AgTeF6 (Fm-3m) / PBEsol (remark: without LO-TO splitting) / highest phonon wavenumber at q = 0 (without LO–TO splitting) 458 cm⁻¹
NaGaAs (C2/m, #12) / rSCAN / cell volume per atom 23.3 Å³/atom
AuPO4 (I-4) / PBEsol (remark: doubtful: two programs disagree under PBEsol) / enthalpy of formation -1.33 eV per atom
TaAu5 (P4/mmm, #123) / PBEsol / enthalpy of formation -0.07 eV per atom